Calculated properties

Within HSE06 on r²SCAN+rVV10 geometries, wurtzite Ga₀.₇₅Sc₀.₂₅N with 2.08% In on the cation sublattice (stress-free, one quasi-random Ga35Sc12InN48 cell, lowest unconstrained path found for polarization reversal in 48 formula units) (remark: not checked against measurements) is found to have a ferroelectric switching energy barrier of 89.1 meV per formula unit.
Within DFT-r2SCAN, Ba-doped polar orthorhombic ZrO₂ (Pca2₁) with Ba on 3.12% of cation sites and charge-compensating vacancies on 1.56% of O sites ((111) film at +1% biaxial strain, one quasi-random Zr31BaO63 cell, uniform polarization reversal with the polar and spacer layers swapping roles) (remark: not checked against measurements) is found to have a ferroelectric switching energy barrier of 46.6 meV per formula unit, an E_reversed − E_initial (dopants fixed in place) of 21.9 meV per formula unit and a half of the polarisation reversal 2P_s along the c-axis of 44.5 μC/cm².
gadolinium- and cerium-doped Pca2_1 Hf₀.₅Zr₀.₅O₂ with the two dopants on 6.25% and 3.12% of the cation sites respectively and 1.56% of the O sites vacant for charge compensation (stress-free, one quasi-random Zr15Hf14Gd2CeO63 cell, uniform polarization reversal with oxygen crossing the cation planes, through Pbcm) was studied in r²SCAN+rVV10 (remark: not checked against measurements), where its ferroelectric switching energy barrier equals 140.0 meV per formula unit, its E_reversed − E_initial (dopants fixed in place) equals 19.4 meV per formula unit and its half of the polarisation reversal 2P_s along the c-axis equals 67.7 μC/cm².
gadolinium- and silicon-doped Pca2_1 ZrO₂ with the two dopants on 6.25% and 3.12% of the cation sites respectively and 1.56% of the O sites vacant for charge compensation (stress-free, one quasi-random Zr29Gd2SiO63 cell, uniform polarization reversal with oxygen crossing the cation planes, through Pbcm) was studied in HSE06 on r²SCAN+rVV10 geometries (remark: not checked against measurements), where its ferroelectric switching energy barrier equals 152.8 meV per formula unit.
Within DFT (LDA), wurtzite Al₀.₇₅Sc₀.₂₅N with 8.33% B on the cation sublattice ((0001) film at -3% biaxial strain, one quasi-random Al32Sc12B4N48 cell, lowest unconstrained path found for polarization reversal in 48 formula units) (remark: not checked against measurements) is found to have a ferroelectric switching energy barrier of 44.4 meV per formula unit.
polar orthorhombic (Pca21) ZrO2 with Ni on 6.25% of the cation sites and compensating vacancies on 3.12% of the O sites (stress-free, one quasi-random Zr30Ni2O62 cell, uniform polarization reversal with the polar and spacer layers swapping roles) was studied in DFT (LDA) (remark: not checked against measurements), where its ferroelectric switching energy barrier equals 26.5 meV per formula unit, its E_reversed − E_initial (dopants fixed in place) equals 23.0 meV per formula unit and its half of the polarisation reversal 2P_s along the c-axis equals 43.9 μC/cm².
wurtzite GaN with 16.7% Er on the cation sublattice (stress-free, one quasi-random Ga40Er8N48 cell, uniform polarization reversal through the layered hexagonal structure) was studied in DFT (LDA) (remark: not checked against measurements), where its ferroelectric switching energy barrier equals 345.0 meV per formula unit, its E_reversed − E_initial (dopants fixed in place) equals 2.4 meV per formula unit and its half of the polarisation reversal 2P_s along the c-axis equals 123.9 μC/cm².
wurtzite AlN doped with Be on 6.25% of cation sites and charge-compensated by vacancies on 2.08% of the N sites (stress-free, one quasi-random Al45Be3N47 cell, lowest unconstrained path found for polarization reversal in 48 formula units) was studied in DFT (LDA) (remark: not checked against measurements), where its ferroelectric switching energy barrier equals 81.0 meV per formula unit.
wurtzite Al₀.₇₅Sc₀.₂₅N with 8.33% Ga on the cation sublattice ((0001) film at +1% biaxial strain, one quasi-random Al32Sc12Ga4N48 cell, lowest unconstrained path found for polarization reversal in 48 formula units) was studied in HSE06 on r²SCAN+rVV10 geometries (remark: not checked against measurements), where its ferroelectric switching energy barrier equals 68.5 meV per formula unit.
Within DFT (LDA), polar orthorhombic (Pca21) ZrO₂ with Gd on 6.25% of the cation sites and Ta on 6.25% of the cation sites (stress-free, one quasi-random Zr28Gd2Ta2O64 cell, uniform polarization reversal with the polar and spacer layers swapping roles) (remark: not checked against measurements) is found to have a ferroelectric switching energy barrier of 32.4 meV per formula unit, an E_reversed − E_initial (dopants fixed in place) of -2.0 meV per formula unit and a half of the polarisation reversal 2P_s along the c-axis of 55.9 μC/cm².
polar Pca21 HfO₂ containing 6.25 Al atoms per 100 cation sites and 1.56 compensating vacancies per 100 O sites (dopants successively filling adjacent cation sheets normal to [001]) (stress-free, Hf30Al2O63 cell, lowest unconstrained path found for polarization reversal in 32 formula units) was studied in DFT (LDA) (remark: not checked against measurements), where its ferroelectric switching energy barrier equals 50.6 meV per formula unit.
wurtzite AlN with 8.33% Gd on the cation sublattice ((0001) film at +2% biaxial strain, one quasi-random Al44Gd4N48 cell, lowest unconstrained path found for polarization reversal in 48 formula units) was studied in DFT-PBEsol (remark: not checked against measurements), where its ferroelectric switching energy barrier equals 65.2 meV per formula unit.
polar orthorhombic (Pca21) ZrO₂ with Y on 6.25% of the cation sites and Nb on 6.25% of the cation sites ((001) film at -2% biaxial strain, one quasi-random Zr28Y2Nb2O64 cell, uniform polarization reversal with oxygen crossing the cation planes, through Pbcm) was studied in DFT-r2SCAN (remark: not checked against measurements), where its ferroelectric switching energy barrier equals 120.6 meV per formula unit, its E_reversed − E_initial (dopants fixed in place) equals 0.4 meV per formula unit and its half of the polarisation reversal 2P_s along the c-axis equals 65.5 μC/cm².
Ge-substituted Pca2₁ Hf₀.₅Zr₀.₅O₂, 6.25% of cation sites ((001) film at -3% biaxial strain, one quasi-random Hf15Zr15Ge2O64 cell, lowest unconstrained path found for polarization reversal in 32 formula units) was studied in HSE06 on r²SCAN+rVV10 geometries (remark: not checked against measurements), where its ferroelectric switching energy barrier equals 15.4 meV per formula unit.
Within r²SCAN+rVV10, polar orthorhombic (Pca21) HfO₂ ((001) film at +2% biaxial strain, uniform polarization reversal with the polar and spacer layers swapping roles) (remark: not checked against measurements; the path passes a structure below both polar states) is found to have a ferroelectric switching energy barrier of 32.1 meV per formula unit.
Within r²SCAN+rVV10, wurtzite AlN with Li on 4.17% of the cation sites and V on 4.17% of the cation sites (stress-free, one quasi-random Al44Li2V2N48 cell, lowest unconstrained path found for polarization reversal in 48 formula units) (remark: not checked against measurements) is found to have a ferroelectric switching energy barrier of 83.1 meV per formula unit.